Computed values

Task: estimate the DFT-PBEsol result for beta-BBO (BaB2O4) (+2% uniaxial strain along [0001]).
Answer: computed bandgap energy 4.79 eV
Experiment gives unstrained BaB2O4 (β, R3c) a band gap of 6.43 eV (single crystal, 298 K, direct).

Q: What does DFT-r2SCAN give for La2Cu2O5 in Pbam (-1.6% biaxial strain in the (100) plane)?
A: The maximum first-shell bond length around copper is 1.960 Å and the ε_zz (z normal to the (100) plane) is 2.073 %.

Task: estimate the HSE12s result for Zr2WTi2C5 in R-3m (at 12 GPa).
Answer: electronic DOS in a window of about ±0.4 eV centered on the Fermi energy 0.165 states/eV per atom

Task: estimate the GFN1-xTB (tight binding) result for Rh8Ni in I4/mmm (remark: without LO-TO splitting).
Answer: highest phonon wavenumber at q = 0 (without LO–TO splitting) 173 1/cm

Q: What does MACE-MPA-0 (machine-learned potential) give for RhCo4Ni in P3m1?
A: The bulk modulus K is 203 GPa.

Q: What does DFT-r2SCAN give for BaZnCd6 in P4/mmm?
A: The average volume per atom is 25.6 Å3/atom.

Q: What does DFT-HSE06 give for GaAl3SbAs3 in P3m1 (-1.2% biaxial strain in the (0001) plane)?
A: The average volume per atom is 23.9 Å3/atom.

Q: What does DFT-r2SCAN give for MoCoSi in F-43m?
A: The ΔH_f is -0.16 eV per atom.